Simulation summary

Compound, Symmetry, Functional, Result
Co3AuIn5Sn3, #8, SevenNet-0 (machine-learned potential), G_VRH 22.43 GPa; polycrystalline Young's modulus (Hill) 61.85 GPa; VRH Poisson's ratio 0.379; longitudinal sound velocity vl (polycrystalline) 3.660 km/s; polycrystalline transverse sound velocity 1.619 km/s; θD from elastic constants 196.9 K
LaNiNb2O7F, #123, MACE-MPA-0 (machine-learned potential), G_VRH 32.65 GPa; polycrystalline Young's modulus (Hill) 89.78 GPa; C11 208.3 GPa; C12 13.89 GPa; C13 110.5 GPa; C33 264.4 GPa